Computed values

| Compound | Symmetry | System | Theory | Remark | Result |
|---|---|---|---|---|---|
| rhombohedral Sb2Te3 | - | iodine on the tellurium site (I_Te), substitutional on Wyckoff site 6c, surrounded by 3 antimony atoms at a mean 3.00 Å, atoms taken from and returned to the pure elements | r2SCAN+rVV10 with HSE06 band edges | an unsure finite-size correction; not checked against measurements | ΔHf (EF = E_VBM + Eg/2) 0.08 eV; most stable charge state with the Fermi level at midgap 1 e |
| anatase TiO2 | I41/amd | rhodium on the titanium site (Rh_Ti), chemical potentials referenced to the elemental phases | r2SCAN with HSE06 band edges | not checked against measurements | ΔHf (EF = E_VBM + Eg/2) 8.53 eV; most stable charge state with the Fermi level at midgap 0.00 e |
| ScAl7N8 | Cm | antimony on the aluminum site (Sb_Al), ordered-alloy cell, site 2a, N coordination number 4, mean distance to these N atoms 1.91 Å, with elemental reference states as the atomic chemical potentials | rev-vdW-DF2 with HSE06 band edges | not checked against measurements | ΔHf (EF = E_VBM + Eg/2) 6.00 eV; most stable charge state with the Fermi level at midgap 2 e |
| 3C-SiC | F-43m | Mn on Si's site, with the pure elements as reservoirs | HSE06 | a hybrid suits this metal reservoir poorly; not checked against measurements | ΔHf (EF = E_VBM + Eg/2) 3.11 eV; most stable charge state with the Fermi level at midgap 1 e; defect formation energy at the valence band maximum (q = +1) 2.00 eV; defect formation energy at the valence band maximum (q = 0) 3.14 eV; defect formation energy at the valence band maximum (q = -1) 4.77 eV; defect formation energy at the valence band maximum (q = -2) 6.91 eV |
| diamond-cubic Ge | Fd-3m | substitutional barium dopant (Ba_Ge), chemical potentials referenced to the elemental phases | r2SCAN with HSE06 band edges | an unsure finite-size correction; not converged with the cell's size; not checked against measurements | ΔHf (EF = E_VBM + Eg/2) 2.27 eV; most stable charge state with the Fermi level at midgap -1 e |
| GeSi3 | P-4m2 | interstitial argon (Ar_i), atomically ordered alloy, each species in equilibrium with its pure elemental phase | r2SCAN with HSE06 band edges | a lower state may be missing; not checked against measurements | ΔHf (EF = E_VBM + Eg/2) 6.14 eV; most stable charge state with the Fermi level at midgap 0.00 e |
| periclase (MgO) | - | zirconium on the magnesium site (Zr_Mg), chemical potentials referenced to the elemental phases | HSE06 | a hybrid suits this metal reservoir poorly; not checked against measurements | ΔHf (EF = E_VBM + Eg/2) -0.43 eV; most stable charge state with the Fermi level at midgap 2 e; defect formation energy at the valence band maximum (q = +2) -6.97 eV; defect formation energy at the valence band maximum (q = +1) -2.08 eV; defect formation energy at the valence band maximum (q = 0) 3.78 eV |
| HfZrO4 | P21 | Au on Zr's site, an ordered alloy, with the pure elements as reservoirs | HSE06 | a hybrid suits this metal reservoir poorly; not checked against measurements | ΔHf (EF = E_VBM + Eg/2) 11.61 eV; most stable charge state with the Fermi level at midgap -1 e; defect formation energy at the valence band maximum (q = +1) 11.69 eV; defect formation energy at the valence band maximum (q = 0) 13.02 eV; defect formation energy at the valence band maximum (q = -1) 14.48 eV; defect formation energy at the valence band maximum (q = -2) 17.45 eV |
| YAl3N4 | Cm | phosphorus on the nitrogen site (P_N), ordered-alloy cell, site 2a, Al coordination number 4, mean distance to these Al atoms 2.02 Å, with elemental reference states as the atomic chemical potentials | rev-vdW-DF2 with HSE06 band edges | not checked against measurements | ΔHf (EF = E_VBM + Eg/2) 1.04 eV; most stable charge state with the Fermi level at midgap 0.00 e |
| rhombohedral YOF | R-3m | interstitial titanium (Ti_i), chemical potentials referenced to the elemental phases | r2SCAN with HSE06 band edges | a lower state may be missing; not checked against measurements | ΔHf (EF = E_VBM + Eg/2) 1.04 eV; most stable charge state with the Fermi level at midgap 2 e |
| wurtzite GaN | - | zinc on the gallium site (Zn_Ga), chemical potentials referenced to the elemental phases | r2SCAN with HSE06 band edges | not checked against measurements | ΔHf (EF = E_VBM + Eg/2) 1.80 eV; most stable charge state with the Fermi level at midgap -1 e |
| h-BN | P63/mmc | As on B's site, with the pure elements as reservoirs | r2SCAN+rVV10 with HSE06 band edges | not converged with the cell's size; not checked against measurements | ΔHf (EF = E_VBM + Eg/2) 5.15 eV; most stable charge state with the Fermi level at midgap 0.00 e |